Compound, Symmetry, Case, Theory, Result
tetragonal calcium dichloride, P42/mnm, (100) slab, DFT-r2SCAN, E_surf 0.31 J m-2
monoclinic Zr2PtSb4, P21/m, -, r²SCAN+rVV10, formation energy from the elements -0.58 eV atom⁻¹
triclinic Al10Si15O44, P1, -, DFT-HSE06, atomic volume 15.3 A^3/atom
orthorhombic Mn2C, Pbcn, (121) slab, DFT-r2SCAN, E_surf 1.87 J m-2
hexagonal WSiC2, P63/mmc, -, DFT-r2SCAN, shear modulus G 285.6 GPa; E-modulus 668 GPa
rhombohedral YFeInGaN4, R3m, -, DFT-r2SCAN, atomic volume 13.4 A^3/atom
BiNi2TiO6, R3, -, r²SCAN+U+rVV10, "calculated smallest direct band-gap energy E_g,dir 1.61 eV"
tetragonal ZnAuF3, P42/mmc, -, DFT-r2SCAN, magnetization M 0.00 μ_B/atom